We ran ωB97M-V//r2SCAN+rVV10 on the reaction O-H* + SiMe3(OMe) + NH3 → O-SiMe3* + MeOH + NH3 (first ligand exchange) on silanol-terminated SiO<sub>2</sub>(101) in the α-cristobalite structure, α<sub>OH</sub> = 4.9 OH/nm² (single silanols only) (1.63 nm² cell) (remark: not checked against measurements) and found that its pre-reaction co-adsorption energy of both molecules, negative for binding is -1.47 eV, its reaction energy ΔE, separated reactants → separated products is -0.36 eV, its ΔE<sub>rxn</sub> from the separated reactants to the separated products, at the most favourable site found is -0.49 eV, its reaction energy excluding product desorption (separated reactants to adsorbed products) is -1.43 eV and its energy required to desorb both gaseous products is 1.06 eV.

We ran RPBE//r2SCAN+rVV10 on the etch step (*N)2(*NH)SiF + HF(g) + H2O(g) → (*N)(*NH)SiF2 + *NH + H2O(g) (HF breaking the Si-N back bond (to *N), with H2O as the proton's relay) on β-Si<sub>3</sub>N<sub>4</sub>(0001) with an OH coverage of 6.0 nm⁻² and a NH coverage of 6.0 nm⁻² (1.50 nm² cell) (remark: not checked against measurements; the surface is metastable, as it has a lower form) and found that its E<sub>coads</sub> of both molecules before reaction (negative if bound) is -0.54 eV, its overall reaction energy, separated reactants to separated products is 0.71 eV, its ΔE (separated reactants → separated products, best site) is 0.12 eV and its E(adsorbed products) − E(separated reactants) is 0.52 eV.

When the etch step (*Ge)GeF3 + HF(g) + H2O(g) → *GeH + GeF4(g) + H2O(g) (HF breaking the last Ge-Ge back bond, with H2O as the proton's relay; once the site has reacted with 2 HF) on Ge(100)-(2×1), with one H on each dimer atom (1.28 nm² cell) is calculated with HSE06-D3(BJ)//r2SCAN+rVV10 with a ωB97M-V cluster correction (remark: not checked against measurements), the E<sub>coads</sub> (both molecules before reaction, negative when bound) is -0.90 eV.

When the etch step *GaCl2 + *N + HF(g) + H2O(g) → *GaCl2-F + *N-H + H2O(g) (HF splitting its H-F bond over GaCl2 and N, with H2O as the proton's relay) on GaN(0001), with three Cl for every four top Ga atoms (1.05 nm² cell) is calculated with ωB97M-V//r2SCAN+rVV10 (remark: not checked against measurements; other bonds change too; the polar slab has an unscreened field), the E<sub>coads</sub> of both molecules before reaction (negative if bound) is -1.56 eV.

We ran rev-vdW-DF2//r2SCAN+rVV10 on the etch step (*Si)2(*SiH)SiH + H2O(g) + H2O(g) → (*Si)(*SiH)SiH(OH) + *SiH + H2O(g) (H2O breaking the Si-Si back bond, with a second H2O as the proton's relay) on dimer-reconstructed Si(100)-(2×1) surface with each dimer atom capped by one H (1.18 nm² cell) (remark: not checked against measurements) and found that its E<sub>coads</sub> of both molecules before reaction (negative if bound) is -0.56 eV, its overall reaction energy, separated reactants to separated products is -0.01 eV, its E(adsorbed products) − E(separated reactants) is -0.36 eV and its desorption energy (E<sub>des</sub>) of the gas-phase product is 0.35 eV.

When the etch step (*Si)2(*SiH)Ge(OH) + H2O(g) + H2O(g) → (*Si)(*SiH)Ge(OH)2 + *SiH + H2O(g) (H2O breaking the Ge-Si back bond, with a second H2O as the proton's relay) on Si0.5Ge0.5(100)-(2×1), with one H on each dimer atom (at the Ge that starts bonded to O at 1.81, Si at 2.40, Si at 2.41 and Si at 2.46 Å, whose 2.41 Å bond breaks, 1.22 nm² cell) is calculated with rev-vdW-DF2//r2SCAN+rVV10 (remark: not checked against measurements; one random arrangement of the alloy), the E<sub>coads</sub> (both molecules before reaction, negative when bound) is -0.90 eV, the overall reaction energy (isolated reactants to isolated products) is 0.32 eV, the final-state energy relative to the separated reactants (products still adsorbed) is -0.13 eV and the desorption energy of the gas-phase product is 0.45 eV.

We ran r2SCAN+rVV10 on the etch step *TiCl + *O + HF(g) + HF(g) → *TiCl-F + *O-H + HF(g) (HF splitting its H-F bond over TiCl and O, with a second HF as the proton's relay) on chlorinated (110) face of rutile-phase TiO<sub>2</sub> carrying 2.6 terminally bound and 2.6 bridge-bonded chlorine atoms per nm² (1.15 nm² cell) (remark: not checked against measurements; includes the strain of a crowded layer; sensitive to the slab's thickness) and found that its E<sub>coads</sub> of both molecules before reaction (negative if bound) is -1.46 eV.

We ran RPBE//r2SCAN+rVV10 on the etch step *ZrF5 + *O + HF(g) + H2O(g) → *ZrF5-F + *O-H + H2O(g) (HF splitting its H-F bond over ZrF5 and O, with H2O as the proton's relay) on F-covered monoclinic ZrO<sub>2</sub>(-111), 18.0 F atoms/nm² (1.33 nm² cell) (remark: not checked against measurements; the surface is metastable, as it has a lower form) and found that its E<sub>coads</sub> of both molecules before reaction (negative if bound) is -0.69 eV.

We ran r2SCAN+rVV10 on the etch step *Ga + *OH + HF(g) + HF(g) → *Ga-F + HF(g) + H2O(g) (HF turning OH into H2O, with a second HF as the proton's relay) on GaAs(110), with one OH on each top Ga and one H on each top As (1.35 nm² cell) (remark: not checked against measurements; the surface is metastable, as it has a lower form) and found that its E<sub>coads</sub> of both molecules before reaction (negative if bound) is -1.48 eV, its overall reaction energy, separated reactants to separated products is -0.40 eV, its E(adsorbed products) − E(separated reactants) is -1.67 eV and its E<sub>des</sub> of both gaseous products is 1.27 eV.

When the etch step (*C)3SiH + H2O(g) + H2O(g) → (*C)3Si(OH) + H2(g) + H2O(g) (H2O replacing H, with a second H2O as the proton's relay) on (0001) face of 4H-SiC with one hydrogen atom bonded to every surface silicon atom (0.98 nm² cell) is calculated with rev-vdW-DF2//r2SCAN+rVV10 (remark: not checked against measurements; on the hexagonally stacked one of this polytype's two terraces), the E<sub>coads</sub> (both molecules before reaction, negative when bound) is -0.44 eV, the overall reaction energy (isolated reactants to isolated products) is -0.88 eV, the final-state energy relative to the separated reactants (products still adsorbed) is -1.17 eV and the energy required to desorb both gaseous products is 0.29 eV.